Simulation summary

## intermetallic VAu$_3$Cu$_2$ (P4/mmm)
r2SCAN results
remark: not the ground state; doubtful
ρ$_{0λ}$ along c: 15.19 10⁻¹⁶ Ω m²

## scandium hafnium nitride ScHf$_2$N$_3$ (P$\bar{3}$m1)
r2SCAN results
ρ$_{0λ}$ along c: 11.70 10⁻¹⁶ Ω m²